Simulation summary

Within ωB97M-V/C-PCM//B3LYP-D4, the aqueous Si(GeH3)2F-GeH3 + HF2⁻ reaction (Si–Ge cleavage, SiGe cluster model) (3 extra explicit H2O, [etchant] = 1 M, associative pathway) (remark: this method missed its lab check; the change with temperature is unreliable; rough, as its top isn't a saddle; ωB97M-V's barriers for Ge and SiGe are far above those from measured etch rates) is found to have a log10 of the Eyring rate per bond in s⁻¹ (80 °C, 1 mol/L of etchant) of 3.1.
The reaction MoO2Cl2 → MoO2Cl* + Cl* at a full inhibitor layer of ethanol (bound by EtOH → C2H5O* + ½ H2; 4.7 per nm²) on bare Cu(111) (1.48 nm² cell) was studied in r2SCAN+rVV10, where its Bader charge of the reacting Cu atom at the transition state equals 0.10 e, its Bader charge of the reacting Mo atom at the transition state equals 2.22 e and its Bader charge of the reacting Cl atom at the transition state equals -0.58 e.